First-principles data

Compound  Space group  System  Method  Remark  Result
tetragonal MoRh₅Ga₄ (110)  P4/mmm  8.1 Å thick layer  r2SCAN+rVV10  -  near-Fermi-level density of states (DOS, window half-width ≈ 0.2 eV) 0.597 states/eV per atom
Ni5SnAs2  -  (001) film, about 11 Å thick (on the ordered crystal's own axes), with P for the outermost As  AM05  -  near-Fermi-level density of states (DOS, window half-width ≈ 0.2 eV) 0.656 states/eV per atom
tetragonal La₂PdGa (110)  P4/mmm  7.7 Å thick layer  TASK  doubtful  near-Fermi-level density of states (DOS, window half-width ≈ 0.2 eV) 0.747 states/eV per atom
Sr2TaO4  I4/mmm  -  MACE-MPA-0 (machine-learned potential)  -  formation energy from the elements -2.97 eV per atom